r2SCAN run on orthorhombic Pd₃P [Pnma], r2SCAN structure, axes c < a < b finished: product ρλ of resistivity and mean free path (constant mean free path, along a) = 16.3 ×10⁻¹⁶ Ω m², product ρλ of resistivity and mean free path (constant mean free path, along b) = 19.5 ×10⁻¹⁶ Ω m², product ρλ of resistivity and mean free path (constant mean free path, along c) = 16.9 ×10⁻¹⁶ Ω m², product ρλ of resistivity and mean free path (constant mean free path, from the conductivity's mean over directions) = 17.5 ×10⁻¹⁶ Ω m²